First-principles data

## vanadium tin sulfide (VSnS4) (space group Imma), (110)-oriented surface, 9.8 Å thin film
TM results
WF: 5.67 eV

## hafnium manganese arsenide (HfMn4As2) (space group P4_2/mnm), (100)-oriented surface, 3.5 Å thin film
GGA-PBEsol results
remark: doubtful
WF: 4.53 eV